Calculated properties

r2SCAN meta-GGA run on tetragonal Zr4PdSi (210) (space group P4/mcc, no. 124) finished: E_surf = 2.0 J m⁻²
r2SCAN+rVV10 run on tetragonal RbInTe2 (301) (space group I4/mcm, no. 140) finished: E_surf = 0.4 J m⁻²
r2SCAN meta-GGA run on monoclinic PdSn7W8O32 (001) (space group C2, no. 5) finished: E_surf = 0.3 J m⁻²
r2SCAN+rVV10 run on tetragonal BaAgInSn2 (102) (space group I-4m2, no. 119) finished: E_surf = 0.7 J m⁻²
r2SCAN meta-GGA run on rhombohedral Ba2Ca2Al15 (0001) (space group R-3m, no. 166) finished: E_surf = 0.5 J m⁻²
r2SCAN meta-GGA run on trigonal MoGaGe (0001) (space group P3_212, no. 153) finished: E_surf = 2.0 J m⁻²
r2SCAN+rVV10 run on hexagonal CaNi3Al2 (30-31) (space group P6/mmm, no. 191), no spin finished: E_surf = 1.9 J m⁻²
r2SCAN meta-GGA run on monoclinic ordered In0.125Al0.875N (001) (space group Cm, no. 8) finished: E_surf = 2.1 J m⁻²
r2SCAN meta-GGA run on monoclinic Mn5Ga (310) (space group C2/m, no. 12) (remark: perhaps lowered by a distortion) finished: E_surf = 1.4 J m⁻²
r2SCAN+rVV10 run on monoclinic BaZnVF7 (100) (space group P2_1/c, no. 14) finished: E_surf = 0.6 J m⁻²
r2SCAN meta-GGA run on MnNi5 (space group Cmmm), (010) surface finished: E_surf = 2.5 J m⁻²
r2SCAN meta-GGA run on tetragonal InVO4 (100) (space group I4_1/amd, no. 141) finished: E_surf = 0.5 J m⁻²
r2SCAN meta-GGA run on tetragonal InGa16Al15As32 (103) (space group I-42m, no. 121) (remark: may be polar) finished: E_surf = 1.0 J m⁻²
r2SCAN meta-GGA run on hexagonal MoNiP (21-31) (space group P-62m, no. 189), no spin finished: E_surf = 2.0 J m⁻²
r2SCAN meta-GGA run on tetragonal ordered Hg0.5Zn0.5GeAs2 (121) (space group I-4, no. 82) finished: E_surf = 0.6 J m⁻²
r2SCAN+rVV10 run on tetragonal ordered Mg0.2Cd0.8Te (121) (space group I-4, no. 82) finished: E_surf = 0.5 J m⁻²
r2SCAN meta-GGA run on triclinic Ca16HfGe15O48 (110) (space group P-1, no. 2) finished: E_surf = 1.3 J m⁻²
r2SCAN+rVV10 run on trigonal Ge3TeSe2 (10-11) (space group P3m1, no. 156) finished: E_surf = 0.5 J m⁻²
r2SCAN meta-GGA run on monoclinic La16OsO16Se3S8 (10-1) (space group Cm, no. 8) (remark: may be polar) finished: E_surf = 0.7 J m⁻²
r2SCAN+rVV10 run on monoclinic Ga2Se5 (10-1) (space group C2, no. 5) finished: E_surf = 0.2 J m⁻²
r2SCAN meta-GGA run on La3Cu2 (space group R-3), (3-1-21) surface finished: E_surf = 0.8 J m⁻²
r2SCAN+rVV10 run on tetragonal Cu2InBSe4 (100) (space group I-4, no. 82) finished: E_surf = 0.8 J m⁻²
r2SCAN+rVV10 run on tetragonal PbSn3 (101) (space group P-4m2, no. 115) finished: E_surf = 0.6 J m⁻²
r2SCAN+rVV10 run on monoclinic NaInCl4 (100) (space group C2/m, no. 12) finished: E_surf = 0.1 J m⁻²